When beta-RuP4 in P-1 is calculated with SevenNet-l3i5 (machine-learned potential), the formation enthalpy is -0.48 eV/atom.
When calcium lanthanum tantalum oxide (Ca2LaTaO6) in R-3 is calculated with vdW-DF-C09 (remark: doubtful: it includes the strain energy of another functional's geometry), the formation enthalpy is -3.40 eV/atom.
We ran MS-PBEl on titanium niobium silicide (Ti2NbSi2) in P4/mbm and found that its formation enthalpy is -0.73 eV/atom.
When iron oxide (Fe2O5) in C2/m is calculated with DFT (r2SCAN) (remark: not the ground state; doubtful), the formation enthalpy is -0.96 eV/atom.
We ran DFT (r2SCAN) on indium gallium aluminum phosphide (InGaAlP3) in Imm2 and found that its formation enthalpy is -0.53 eV/atom.
We ran PET-OMat-S (machine-learned potential) on the Al-Ir-Zn compound AlIrZn2 in I-4m2 and found that its formation enthalpy is -0.38 eV/atom.
We ran MACE-MPA-0 (machine-learned potential) on In4NP2As in Cm and found that its formation enthalpy is -0.08 eV/atom.
When ordered HfSe1.5Te0.5 in P3m1 is calculated with r2SCAN+D3(BJ), the formation enthalpy is -1.40 eV/atom.
We ran RPA@r2SCAN on the Hf-Cu-Rh compound Hf2CuRh in P4/mmm and found that its formation enthalpy is -0.46 eV/atom.
When the Ca-Ag-Sn compound Ca3AgSn2 in P4/mmm is calculated with hybrid DFT (HSE06), the formation enthalpy is -0.52 eV/atom.
We ran SOGGA11 on the Zr-Mo-Al-Ga compound Zr4Mo4Al3Ga in Amm2 and found that its formation enthalpy is -0.32 eV/atom.
We ran MACE-MPA-0 (machine-learned potential) on the Fe-Pt-Mn-Ni compound Fe3Pt6MnNi2 in C2/m (remark: not the ground state) and found that its formation enthalpy is -0.23 eV/atom.
When Cd3Mg2S2Se3 in R3m is calculated with DFT-PBEsol, the formation enthalpy is -0.87 eV/atom.
When MoNi6Zn in P4/mmm is calculated with r2SCAN+rVV10, the formation enthalpy is -0.11 eV/atom.
When orthorhombic barium indate is calculated with hybrid DFT (HSE06), the formation enthalpy is -2.11 eV/atom.
We ran MS2 on AuInTe2 in I-42m (remark: doubtful: it includes the strain energy of another functional's geometry) and found that its formation enthalpy is -0.19 eV/atom.
When barium platinum selenide (BaPtSe) in P63/mmc is calculated with DFT (r2SCAN), the formation enthalpy is -1.33 eV/atom.
We ran optB88-vdW on the Rh-Cu compound RhCu3 in Pmm2 and found that its formation enthalpy is 0.06 eV/atom.
We ran PBEsol+D3 on Bi3Rb3Te2SSe3 in Cm (remark: doubtful: it includes the strain energy of another functional's geometry) and found that its formation enthalpy is -0.73 eV/atom.
We ran hybrid DFT (HSE06) on strontium zinc fluoride (SrZnF4) in I41/a and found that its formation enthalpy is -3.29 eV/atom.
When HfCs2Cl4Br2 in I4/mmm is calculated with optB88-vdW, the formation enthalpy is -2.25 eV/atom.
When Li2TeBr6 in R-3 is calculated with r2SCAN+D3(BJ), the formation enthalpy is -1.20 eV/atom.
When zinc thioaluminate in P-42m is calculated with MS2, the formation enthalpy is -1.11 eV/atom.
When ordered Si0.4Ge0.6 in R3m is calculated with DFT (LDA) (remark: doubtful: it includes the strain energy of another functional's geometry), the formation enthalpy is 0.02 eV/atom.